First-principles data

hexagonal AgKTe [P63/mmc] / r2SCAN+rVV10 / mean Bader effective charge QB of K: 0.79 e / mean Bader effective charge QB of Ag: 0.00 e / mean Bader effective charge QB of Te: -0.79 e
CaLaAl [R-3m] / r2SCAN / E_form: -0.3 eV/atom
monoclinic CrMnLaCaO6 [Pc] / r2SCAN+U / calculated electronic band gap: 1.3 eV
Fe4GaAl3 [Pmmm] / r2SCAN / E_form: -0.2 eV/atom
rhombohedral LaSb5O12 [R-3m] / r2SCAN / calculated smallest direct band-gap energy Eg,dir: 4.08 eV / calculated band gap with SOC: 3.90 eV
monoclinic Pt4Ca3Ba2 [P21/c] / r2SCAN / 5p-projected electron count per Ba site in the occupied bands: 6.0 / occupied Ba 5p band center relative to the Fermi level: -13.66 eV / 5d-projected electron count per Pt site in the occupied bands: 9.5 / occupied Pt 5d band center relative to the Fermi level: -2.71 eV
monoclinic TcHg2Br8 [C2/m] / r2SCAN+rVV10 / effective hole mass 3° away from the [101] direction: 1.2 m₀ / hole effective mass along the b axis: 9.1 m₀ / hole eff. mass (26° from ab-plane normal): 15 m₀
orthorhombic tripotassium phosphate [Pnma] / r2SCAN / E_form: -2.4 eV/atom; vs expt.: formation enthalpy -1950.2 kJ/mol, or -2.5266 eV/atom (298.15 K)
Ag6V2O5(AsO4)2 [C2/c] / r2SCAN / E_form: -1.3 eV/atom
tetragonal CuNiCaP2 [I-4m2] / r2SCAN / DOS at the Fermi level: 0.25 per eV per atom
Nb2Ru5Si [Pbam] / r2SCAN / average interband ε₂ between 800 and 2500 nm: 38
Ag3Ni2RhO6 [C2/m] / r2SCAN+U / net magnetic moment μ: 0.2 μB per atom
triclinic C13H14CuN2O6 [P-1] / r2SCAN+rVV10 / me* at 4° from [10−1]: 8.5 m₀ / conduction-band effective mass at 15° to the b direction: 45 m₀
monoclinic manganese chromate [C2/m] / r2SCAN+U shifted to the HSE06 gap / calculated E_onset − Eg: 0.17 eV / photon energy hν at the 10 per micron onset of direct absorption: 2.52 eV / direct-transition absorption coefficient α(589 nm): 0.00 per μm / ideal solar cell efficiency η (thickness L = 0.5 μm, direct absorption): 13.6 %
orthorhombic BeGdCsTe3 [Cmcm] / r2SCAN+rVV10 / modulus of the Gd atomic spin moment with SO coupling: 6.99 Bohr magnetons
tetragonal SnNb2 [I4/mmm] / r2SCAN / E_form: -0.2 eV/atom
tetragonal Sc2Cu2Sr3O5Se2 [I4/mmm] / r2SCAN / in-plane (ab) electron effective mass: 0.34 m₀ / c-axis electron effective mass: 0.45 m₀
monoclinic Ag3Ce2KS6 [C2/m] / HSE06 / calculated electronic band gap: 1.3 eV
tetragonal Rh2Sr5Sb [I4/mcm] / r2SCAN / average Bader volume per Sr atom: 23.6 Å3 / average Bader volume per Rh atom: 38.5 Å3 / average Bader volume per Sb atom: 58.6 Å3
monoclinic Np3MgK2O12 [C2/m] / r2SCAN / total spin mag. moment incl. SO coupling: 0.95 μB per formula unit
triclinic Am3Si2B6O16 [P-1] / r2SCAN / cell volume per atom: 11 Å³ per atom
rhombohedral AlZr2N [R-3m] / r2SCAN / reflectance at a wavelength of 450 nm: 53 % / reflectance at a wavelength of 550 nm: 55 % / reflectance at a wavelength of 633 nm: 53 % / reflectance at a wavelength of 650 nm: 53 %
rhombohedral Ga2Zn15Mg2 [R-3m] / r2SCAN / plasma energy: 5.46 eV / root-mean-square Fermi velocity: 8.54 ×10⁵ m/s / figure of merit ρ0λ: 15.1 ×10⁻¹⁶ Ω m² / lowest plasma frequency ωp: 5.38 eV / maximum plasma frequency: 5.63 eV / ρ × λ (best axis): 14.4 ×10⁻¹⁶ Ω m²
cubic Pd6HoNaO8 [Pm-3] / r2SCAN / reflectance at a wavelength of 450 nm: 34 % / reflectance at a wavelength of 550 nm: 30 % / reflectance at a wavelength of 633 nm: 46 % / reflectance at a wavelength of 650 nm: 46 %